ZrO$_2$ (polar orthorhombic Pca2₁) doped with Sc on 6.25% of the cation sublattice and charge-balanced by vacancies on 1.56% of O sites, (001) epitaxial film, +1% biaxial strain, alloy modeled by one Zr$_{30}$Sc$_2$O$_{63}$ SQS | r2SCAN+rVV10 | effective coordination number of Sc: 6.1 | mean bond length of Sc: 2.145 Å | effective coordination number of Zr: 6.6 | mean bond length of Zr: 2.149 Å | effective coordination number of O: 3.4 | mean bond length of O: 2.148 Å
Hf$_{0.5}$Zr$_{0.5}$O$_2$ in the tetragonal P42/nmc structure with Sc replacing 6.25% of the cations, charge-balanced by vacancies on 1.56% of the O sites, -1% biaxial strain relative to the polar phase's (111) plane, lowest-energy orientation for this phase, one Hf$_{15}$Zr$_{15}$Sc$_2$O$_{63}$ SQS cell | r2SCAN+rVV10 | effective coordination number of Sc: 6.1 | mean bond length of Sc: 2.134 Å | effective coordination number of Hf: 6.6 | mean bond length of Hf: 2.130 Å | effective coordination number of Zr: 6.7 | mean bond length of Zr: 2.153 Å